DFT results

TaVO5 (Pnma), Pd substituting for V, 1 in 4 by r2SCAN+rVV10 (remark: doubtful: it includes the strain energy of another functional's geometry) → substitution energy E_sub 11.57 eV
ScGaN₂ (Cm, monoclinic) by GGA-PBEsol → theoretical minimum direct band gap 1.812 eV
Ba₂ScPd₄Sb₃ (C222, orthorhombic), Sr replacing Ba (Sr_Ba), 1/6 substitution by GGA-PBEsol → density of states within about 0.4 eV of the Fermi energy 0.555 states/eV per atom
LiCu₂Ag₂Zn₄ (Immm, orthorhombic) by r²SCAN → density 8.061 g cm⁻³, mean nearest-neighbour (NN) spacing 2.609 Å, a-axis length 3.620 Å, lattice parameter b 8.177 Å, unit-cell edge length c 8.509 Å, average distance from Ag to its 12 nearest neighbors 2.738 Å
Ti₂MoWGe₄Si₄ (C222, orthorhombic) by r²SCAN → theoretical E_gap 0.00 eV
VSeSH (Pm, monoclinic) by HSE12 → median optical transition energy 4.500 eV
(010)-oriented GaAl₄As₂Sb₃ surface (Cm, monoclinic), t_film = 6.3 Å by HSE06 → mean nearest-neighbour (NN) spacing 2.531 Å, z_max − z_min of the slab's atomic positions 4.944 Å, minimum atomic pair distance r_min 2.429 Å
(110)-oriented Mn₂IrSi surface (F-43m, cubic), t_film = 8.1 Å by LDA (remark: doubtful) → density of states within about 0.2 eV of the Fermi energy 0.929 states/eV per atom, DOS spin polarization near E_F -1.70 %, maximum spin magnetic moment on a single atom 3.276 μB
Zr₆NiGe₂ (P-62m, hexagonal) by r2SCAN+rVV10 (remark: doubtful: it includes the strain energy of another functional's geometry) → formation energy -0.62 eV per atom
HfNbTi3C5 (I4mm) by mBEEF → density of states within about 0.2 eV of the Fermi energy 0.209 states/eV per atom
RuAl₂ (Fddd, orthorhombic) by PBEsol+DMFT → highest long-lived on-site d-electron moment in the paramagnetic (PM) phase 0.000 μB, maximum equal-time d-shell moment 1.405 μB
NbPd₉Ag₂ (P4/mmm, tetragonal) by HSE06 → density of states within about 0.4 eV of the Fermi energy 0.494 states/eV per atom